DFT results

Formula & Case & Theory & Remark & Result \\
\hline
Ir(100): cyclo[CCH$_2$CH$_2$CCHCH$_2$CHCH]* → cyclo[CCCH$_2$CH$_2$CCHCH$_2$CH]* + H* & - & RPBE//rev-vdW-DF2 & - & activation barrier relative to the adsorbed reactant 0.17 eV \\
the reaction NH3* → NH2* + H* on Mo(321) precovered with 14.4 NH per nm² & 1.11 nm² cell & rev-vdW-DF2 & this method missed its lab check on clean surfaces' barriers; the search may have missed a lower arrangement of the layer & activation barrier relative to the adsorbed reactant 0.46 eV; activation barrier for the back reaction starting from separately adsorbed products 1.85 eV; difference in gas-referenced transition-state energy between the covered and clean surfaces (covered − clean) 0.30 eV \\
CH$_3$CH$_2$I* decomposition to CH$_2$CH$_2$I* and H* on the (111) face of rhodium carrying 1.9 acetylacetonate groups per square nanometer & 1.57 nm² cell, acac: acetylacetonate & RPBE//rev-vdW-DF2 & the reactant is unbound in this method, so this means little & activation barrier relative to the adsorbed reactant 1.21 eV \\
reaction HfCpCl2* → HfCl2* + (Cp)* on Hf/N-terminated HfN(100) & - & RPBE//rev-vdW-DF2 & a much lower path may exist; DFT didn't follow the whole path & activation barrier relative to the adsorbed reactant 1.44 eV \\
CH$_3$CH$_2$OH(a) → CH$_2$CH$_2$OH(a) + H(a) on Ru(0001) precovered with 1.3 2,3-dimethylbutadiene/nm² & 1.59 nm² cell, dmbd: 2,3-dimethylbutadiene & RPBE//rev-vdW-DF2 & the reactant is unbound in this method, so this means little & activation barrier relative to the adsorbed reactant 0.96 eV \\
reaction Co(acac)2* → Co(acac)* + acac* on Si-terminated CoSi2(111) precovered with 8.1 H per nm² & 1.49 nm² cell, acac: acetylacetonate & rev-vdW-DF2 & this method missed its lab check on clean surfaces' barriers; the layer has a lower arrangement that the search missed; DFT didn't follow the whole path & activation barrier relative to the adsorbed reactant 0.71 eV; transition-state energy referenced to the vapor-phase reactant -1.34 eV; difference in gas-referenced transition-state energy between the covered and clean surfaces (covered − clean) 0.05 eV \\
the reaction Al(C2H5)Cl2* → AlCl2* + C2H5* on Al-terminated NiAl(100) & - & optB88-vdW//rev-vdW-DF2 & the same calculation in rev-vdW-DF2 missed its lab check & activation barrier relative to the adsorbed reactant 0.62 eV; transition-state energy referenced to the vapor-phase reactant -2.08 eV \\
the reaction CH3NCH2* → CH3NCH* + H* on Al/Ru-terminated RuAl(110) & - & rev-vdW-DF2 & this method missed its lab check & activation barrier relative to the adsorbed reactant 0.01 eV; transition-state energy referenced to the vapor-phase reactant -1.89 eV \\
the reaction Cu(P(CH3)3)(acac)* → Cu(CH3C(O)CHC(CH2)O)(P(CH3)3)* + H* on Al-terminated θ-CuAl2(001) precovered with 5.5 C2H5 per nm² & 1.83 nm² cell, acac: acetylacetonate & optB88-vdW//rev-vdW-DF2 & the same calculation in rev-vdW-DF2 missed its lab check on clean surfaces' barriers; the surface itself rearranges; an adsorbed state may be short-lived; it may split as it lands; the layer rearranges into a higher form than its reference, and a lower one may exist & activation barrier relative to the adsorbed reactant 1.63 eV \\
adsorbed SiBr$_2$CH$_3$ splitting into adsorbed CH$_3$ and SiBr$_2$ on tetragonal MoSi$_2$(110) with Mo/Si termination & - & RPBE//rev-vdW-DF2 & - & activation barrier relative to the adsorbed reactant 1.52 eV \\
the reaction CoH(PF3)4* → Co(PF3)4* + H* on Co/Si-terminated CoSi(100) precovered with 6.4 Cl per nm² & 1.56 nm² cell & RPBE//rev-vdW-DF2 & the reactant is unbound in this method, so this means little & activation barrier relative to the adsorbed reactant 2.18 eV \\